DFT results

MnCd2 in No. 123 by r2SCAN (remark: not the ground state) -> net magnetization 1.25 μ_B/atom
TiVMo2O6 in No. 146 by PBEsol (remark: doubtful) -> E_f -2.18 eV atom⁻¹
WTeO6 in Cmmm by r2SCAN -> electron effective mass 0.38 m0
zirconium dioxide in No. 137 by r2SCAN -> electron effective mass 0.83 m0
HfMnC in No. 189, ε_biax = -2.4% in the (0001) plane by LDA (VWN) -> average DOS within approximately ±0.2 eV of the Fermi level 0.692 states/eV per atom
Rb3SbO4 in No. 44 by HSE06 -> atomic volume 25.0 A^3/atom
Fe6In2SnPb3 in No. 44, pressure: 9 GPa by PBEsol (remark: not the ground state) -> atomic volume 16.8 A^3/atom
Ru7Ir in P-6m2 by MACE-MPA-0 (machine-learned potential) -> E_f -0.01 eV atom⁻¹
Zr4N in No. 64 by LDA -> theoretical bandgap 0.00 eV
In3GaAl6As6Sb4 in No. 5, -1% [100] uniaxial strain by PBEsol -> atomic volume 26.8 A^3/atom
Mo2WPt6Cu3 in No. 65, ε_biax = +1% in the (001) plane by r2SCAN -> atomic volume 14.4 A^3/atom
Cs3SO4H in No. 215, at the lattice parameters of Cs3SO4F by r2SCAN -> electron effective mass 0.53 m0
Ba2Ca2Zn2AsPBi2 in No. 8, pressure: 3 GPa by PET-OMat-S+D3(BJ) (machine-learned potential) -> atomic volume 27.0 A^3/atom
RbKHgSb in No. 187 by SevenNet-l3i5 (machine-learned potential) -> Voigt–Reuss–Hill shear modulus 4.49 GPa, aggregate Young's modulus Y (VRH) 12.22 GPa, stiffness matrix element C11 20.51 GPa, stiffness matrix element C12 14.81 GPa, stiffness matrix element C13 10.88 GPa, stiffness matrix element C33 19.10 GPa
In3AlN3As in No. 6, ε_biax = +2.4% in the (100) plane by r2SCAN -> length of lattice vector a 5.785 Å, length of lattice vector b 3.757 Å, lattice constant c 6.430 Å, density ρ 5.805 g/cm3, average distance from each atom to its closest neighbor 2.111 Å, shortest center-to-vertex distance in the As coordination polyhedron 2.413 Å
Si5GeN8 in No. 9 by SevenNet-l3i5+D3(BJ) (machine-learned potential) -> atomic volume 10.8 A^3/atom
CdNi2 in No. 62 by HSE12s (remark: doubtful: the cell isn't fully relaxed) -> theoretical bandgap 0.00 eV
TaWIr3Co3 in No. 38 by r2SCAN -> net magnetization 0.35 μ_B/atom
AlGa4NP4 in No. 1 by AK13 -> theoretical smallest direct gap 2.546 eV
PtNi2In4 in No. 166, +3% [0001] uniaxial strain by LDA (VWN) -> average DOS within approximately ±0.2 eV of the Fermi level 0.523 states/eV per atom
ruthenium monosilicide in No. 194 by r2SCAN -> atomic volume 14.1 A^3/atom
Zr4N2O5 in No. 108 by HSE06 -> theoretical smallest direct gap 3.776 eV, harmonic mean of the directional hole effective masses 1.585 m0
Be3Zn3Se4Te2 in No. 156 by PBEsol -> harmonic mean of the directional hole effective masses 0.294 m0
Fe5Ir4 in No. 139, +3.6% shear deformation between [110] and [001] by PBEsol (remark: not the ground state) -> net magnetization 0.87 μ_B/atom
Pd9AuSn2 in No. 164, at the lattice parameters of Ni9AuSn2 by PBEsol -> average distance from each atom to its closest neighbor 2.503 Å, average distance from the Pd site to its first coordination shell 2.619 Å
CaLaIrAu in No. 38 by PET-OMat-S (machine-learned potential) -> E_f -0.71 eV atom⁻¹
Ir3Co4Ni in No. 99 by MACE-MPA-0 (machine-learned potential) -> frequency of the lowest Γ-point optical mode (negative values denote imaginary frequencies) 60.99 1/cm
Ba2LaTaO6 in C2/m, +1% uniaxial strain along [100] by CHGNet 0.3.0 (machine-learned potential) -> atomic volume 16.7 A^3/atom
CaIrNi in Imma by optPBE-vdW -> average DOS within approximately ±0.2 eV of the Fermi level 0.748 states/eV per atom
Nb3P4 in No. 71 by HSE06 -> average DOS within approximately ±0.2 eV of the Fermi level 0.301 states/eV per atom
plutonium disilicide in No. 65 by HISS -> average DOS within approximately ±0.4 eV of the Fermi level 0.379 states/eV per atom, largest single-site spin moment (m_max) 4.808 μB
CdZn4O5 in No. 71 by LDA -> theoretical bandgap 0.65 eV